First-principles data

tungsten hemicarbide (W2C) (P-31m), F trapped at a vacancy of C, most favorable of the nonequivalent C sites, F surrounded by 6 W and 1 C, counting the cost of creating the vacancy, chemical potentials of F from gaseous F2 and of C from its elemental phase; PBEsol on rescaled r2SCAN geometries (remark: not checked against measurements); solution energy without ZPE correction 0.61 eV; impurity solution energy after r2SCAN zero-point correction 0.63 eV
HfB2 (P6/mmm), Bi on B's site, rich limits set by the pure elements or spontaneous vacancies, ignoring other compounds; r2SCAN (remark: not checked against measurements; may not be converged with the cell's size); Bi impurity formation energy in the Hf-rich limit, referenced to bulk Bi 10.16 eV; Bi impurity formation energy in the B-rich limit, referenced to bulk Bi 11.77 eV